Calculated properties

Within r2SCAN, KCePd₆Se₈ in No. 200 is found to have a G of 26 GPa and a Young's modulus (Y) of 70 GPa. cubic double perovskite barium zinc tungstate was studied in r2SCAN, where its G equals 62 GPa and its Young's modulus (Y) equals 163 GPa. Within r2SCAN, Ta₄Al₂C in No. 227 is found to have a G of 115 GPa and a Young's modulus (Y) of 293 GPa. PbPtTe in No. 198 was studied in r²SCAN+rVV10, where its G equals 45 GPa and its Young's modulus (Y) equals 117 GPa. Within r2SCAN, CaLaFeTiO₆ in No. 7 is found to have a G of 91 GPa and a Young's modulus (Y) of 235 GPa. NiCd₁₅Sn₁₆As₂₄P₈ in No. 1 was studied in r²SCAN+rVV10, where its G equals 26 GPa and its Young's modulus (Y) equals 68 GPa. Within r2SCAN, CoPt₂ in No. 139 is found to have a G of 99 GPa and a Young's modulus (Y) of 261 GPa. Ca12Fe8HfZr7Si4O48 in P-1 was studied in r²SCAN+U, where its G equals 65 GPa and its Young's modulus (Y) equals 167 GPa. VWO₄ in No. 60 was studied in r2SCAN, where its G equals 116 GPa and its Young's modulus (Y) equals 300 GPa. Within r2SCAN, ScTa₄C₅ in No. 166 is found to have a G of 217 GPa and a Young's modulus (Y) of 523 GPa. Within r²SCAN+rVV10, SrO3 in Aea2 is found to have a G of 21 GPa and a Young's modulus (Y) of 58 GPa. NaSn₃As₃ in No. 26 was studied in r²SCAN+rVV10, where its G equals 15 GPa and its Young's modulus (Y) equals 38 GPa. Within r2SCAN, ordered SrIn₁.₅Al₀.₅ in No. 156 is found to have a G of 33 GPa and a Young's modulus (Y) of 79 GPa. Within r2SCAN, Mg₃InN in No. 221 is found to have a G of 50 GPa and a Young's modulus (Y) of 124 GPa. Pb₂HgO₂I₂ in No. 12 was studied in r²SCAN+rVV10, where its G equals 16 GPa and its Young's modulus (Y) equals 41 GPa. Within r2SCAN, orthorhombic chromium monoboride is found to have a G of 239 GPa and a Young's modulus (Y) of 560 GPa.